Simulation summary

Task: estimate the optB88-vdW on rev-vdW-DF2 geometries result for an ordered monolayer of the thiol C12H23F3S (R-SH → RS* + ½ H2, R = 12,12,12-trifluorododecyl) on bare Ru(0001) (3.17 molecules per nm², 1 per cell) (remark: not checked against measurements).
Answer: reaction energy per molecule (from the uncoated surface and the gas, negative if favourable) -3.52 eV

Q: What does optB88-vdW on rev-vdW-DF2 geometries give for an ordered monolayer of the phosphonic acid C11H26NO3P (R-PO(OH)2 → RPO3H* + H*, R = 11-aminoundecyl, H* on a surface anion) on uncoated Cu2O(111) substrate (coverage 4.84 molecules nm⁻², 3 per surface cell) (remark: not checked against measurements; a non-stoichiometric surface may be more stable; not every molecule is bonded to the surface; protons moved, so the layer isn't quite the equation's product; includes a rearrangement of the surface)?
A: The reaction energy per molecule (from the uncoated surface and the gas, negative if favourable) is -3.41 eV.

Q: What does BEEF-vdW on rev-vdW-DF2 geometries give for an ordered monolayer of the thiol C10H5F17S (R-SH → RS* + ½ H2, R = 1H,1H,2H,2H-perfluorodecyl) on bare W(110) surface (coverage 2.36 molecules nm⁻², 1 per surface cell) (remark: not checked against measurements)?
A: The reaction energy per molecule (from the uncoated surface and the gas, negative if favourable) is -3.03 eV and the work function of the uncoated surface is 5.06 eV.

Task: estimate the rev-vdW-DF2 result for an ordered monolayer of the phosphonic acid C2H7O3P (R-PO(OH)2 → RPO3H* + ½ H2, R = ethyl) on bare Co(0001) surface (coverage 3.81 molecules nm⁻², 1 per surface cell) (remark: not checked against measurements).
Answer: reaction energy per molecule (from the uncoated surface and the gas, negative if favourable) -1.78 eV, reaction energy per area (from the uncoated surface and the gas, negative if favourable) -6.8 eV/nm² and work function of the uncoated surface 5.23 eV

Q: What does BEEF-vdW on rev-vdW-DF2 geometries give for an ordered monolayer of the thiol C18H38S (R-SH → RS* + ½ H2, R = octadecyl) on bare Pt(111) surface (coverage 3.75 molecules nm⁻², 1 per surface cell) (remark: not checked against measurements)?
A: The reaction energy per molecule (from the uncoated surface and the gas, negative if favourable) is -2.36 eV and the work function of the uncoated surface is 5.90 eV.

Task: estimate the r2SCAN+rVV10 on rev-vdW-DF2 geometries result for an ordered monolayer of the alkyne C6H10 (R-C≡CH → RCC* + ½ H2, R = butyl) on bare Mo(110) (4.09 molecules per nm², 2 per cell) (remark: not checked against measurements).
Answer: reaction energy per molecule (from the uncoated surface and the gas, negative if favourable) -3.88 eV and work function of the uncoated surface 4.77 eV

Q: What does rev-vdW-DF2 give for an ordered monolayer of the sulfonic acid C4H10O3S (R-SO3H → RSO3* + H*, R = butyl, H* on a surface anion) on clean (001) surface of monoclinic HfO2 (coverage 2.53 molecules nm⁻², 2 per surface cell) (remark: not checked against measurements; includes a rearrangement of the surface)?
A: The reaction energy per molecule (from the uncoated surface and the gas, negative if favourable) is -3.25 eV and the reaction energy per area (from the uncoated surface and the gas, negative if favourable) is -8.2 eV/nm².

Q: What does optB88-vdW on rev-vdW-DF2 geometries give for an ordered monolayer of the carboxylic acid C19H38O2 (R-COOH → RCOO* + H*, R = octadecyl, H* on a surface anion) on bare monoclinic WO3(001) (1.84 molecules per nm², 1 per cell) (remark: not checked against measurements; protons moved, so the layer isn't quite the equation's product)?
A: The reaction energy per molecule (from the uncoated surface and the gas, negative if favourable) is -3.34 eV.

Task: estimate the rev-vdW-DF2 result for an ordered monolayer of the phosphonic acid C10H6F17O3P (R-PO(OH)2 → RPO3H* + ½ H2, R = 1H,1H,2H,2H-perfluorodecyl) on bare Cu(100) (2.25 molecules per nm², 1 per cell) (remark: not checked against measurements).
Answer: reaction energy per molecule (from the uncoated surface and the gas, negative if favourable) -2.08 eV, reaction energy per area (from the uncoated surface and the gas, negative if favourable) -4.7 eV/nm² and work function of the uncoated surface 4.81 eV

Q: What does r2SCAN+rVV10 on rev-vdW-DF2 geometries give for an ordered monolayer of the carboxylic acid C13H26O2 (R-COOH → RCOO* + H*, R = dodecyl, H* on a surface anion) on pristine anatase TiO2(101) (coverage 5.17 molecules nm⁻², 2 per surface cell) (remark: not checked against measurements)?
A: The reaction energy per molecule (from the uncoated surface and the gas, negative if favourable) is -2.24 eV.

Task: estimate the optB88-vdW on rev-vdW-DF2 geometries result for an ordered monolayer of the carboxylic acid C9H18O2 (R-COOH → RCOO* + ½ H2, R = octyl) on bare Au(111) surface (coverage 3.92 molecules nm⁻², 2 per surface cell) (remark: not checked against measurements; without the herringbone reconstruction).
Answer: reaction energy per molecule (from the uncoated surface and the gas, negative if favourable) -0.65 eV

Q: What does rev-vdW-DF2 give for an ordered monolayer of the phosphonic acid C4H11O3P (R-PO(OH)2 → RPO3H* + H*, R = butyl, H* on a surface anion) on bare α-Al2O3(0001) (5.11 molecules per nm², 1 per cell) (remark: not checked against measurements; protons moved, so the layer isn't quite the equation's product; includes a rearrangement of the surface)?
A: The reaction energy per molecule (from the uncoated surface and the gas, negative if favourable) is -3.65 eV and the reaction energy per area (from the uncoated surface and the gas, negative if favourable) is -18.6 eV/nm².